Simulation summary

Calculations on cubic Li1 Pt1 V1 Zn1 (F-43m, #216) with N12 (remark: without LO-TO splitting) yield a highest Γ-point phonon frequency of 473 cm⁻¹.
Calculations on Au3AgSn4 (R3) with SevenNet-l3i5 (machine-learned potential) (remark: without LO-TO splitting) yield a highest Γ-point phonon frequency of 110 cm⁻¹.
Calculations on tetragonal Fe1 Ni9 Ti2 (P4/mmm, #123) with MACE-MPA-0 (machine-learned potential) (remark: without LO-TO splitting) yield a highest Γ-point phonon frequency of 275 cm⁻¹.
Calculations on orthorhombic Ga2 In1 N6 Sc3 (Amm2, #38) with PET-OMat-S (machine-learned potential) (remark: without LO-TO splitting) yield a highest Γ-point phonon frequency of 686 cm⁻¹.